Computed values

We ran r2SCAN ΔSCF on r2SCAN+rVV10 geometries on a C atom (in C12H10Co2O6; bonded to 3 C and Co) of reacted dicobalt hexacarbonyl tert-butylacetylene (rearranged) on bare monoclinic HfO2(-111) (coverage 0.76 per nm²) (remark: not checked against measurements; other products may be lower; less sure, as electrons probably drifted into a level that the hole pulls down) and found that its core-level C 1s binding-energy shift (relative to C bonded to 2 C and 2 Co in gaseous CCTBA) is 0.09 eV and its final-state (screening) part of the C 1s shift (relative to C bonded to 2 C and 2 Co in gaseous CCTBA) is -0.59 eV.